Compound, Case, Functional, Remark, Hf 4f7/2 core-level shift with respect to the substrate line [eV]
"hydroxylated m-HfO2(-111) with 2.3 terminal OH, 2.3 bridging OH and 2.3 H2O per nm²", "surface Hf atom (bonded to 7 O, and to F of the adsorbate; 2.4 Å below the adsorbate-free surface's top heavy atom) beside reacted XeF2 (split into Xe (with no bond to the surface) and 2 × F (on Hf)), areal coverage of 0.76 per square nanometer", HSE06 ΔSCF on r²SCAN+rVV10 geometries, "its lab check passed, but had no case like this; other products may be lower; less sure for a transition metal in a compound", 0.56